Sr3Bi2 (P-3m1), (11-20) surface, 5.6 Å film by GGA-PBEsol -> electron affinity 2.90 eV